melt-quenched amorphous InGaZnO4 (quench rate 3 K/ps), Zn atom (neighbours O at 1.97, 2.01, 2.04 and 2.09 Å; H at 1.81 Å; nearest metal Ga at 2.97 Å; 1.81 Å from the defect) at interstitial H (charge -1; as H on metal; nearest metals Zn at 1.8 Å, Zn at 2.0 Å, Ga at 2.0 Å, Ga at 2.8 Å and Zn at 3.1 Å) by HSE06 on r2SCAN geometries (remark: such values missed their lab check; a learned potential made the glass; usually not the lowest form at this charge; the sign means little, as η is near 1) → C_Q(⁶⁷Zn) -7.1 MHz, asymmetry parameter η of the electric field gradient tensor 1